First-principles data

| crystal | system | theory | rise of the TiCl2 (at 13.69 fs) [Å] | rise of the TiCl2 (at 27.9 fs) [Å] | rise of the TiCl2 (at 43.75 fs) [Å] | rise of the TiCl2 (at 60.03 fs) [Å] | rise of the TiCl2 (at 84.21 fs) [Å] | rise of the TiCl2 (at 108.21 fs) [Å] |
|---|---|---|---|---|---|---|---|---|
| initially bare TiN(100), with N replaced by 3 Cl at 2.8 per nm² | recoil ejection of TiCl2 from the surface, outward-normal kick to the whole TiCl₂ group incl. shared ligands, 3 Ti-N and 5 Cl-Ti bonds to the surface, Ti 2.69 Å below the highest atom, 0.71 nm² cell, 0 K, one trajectory, 11.29 eV recoil | r²SCAN molecular dynamics | 0.570 | 1.08 | 1.57 | 2.00 | 2.55 | 3.05 |